Simulation summary

Crystal, Symmetry, Functional, Volume [Å³ per atom]
Ba6Sr7Hg(O2)14, P-1, r2SCAN meta-GGA, 16
YPa3Pt4, P-1, r2SCAN meta-GGA, 22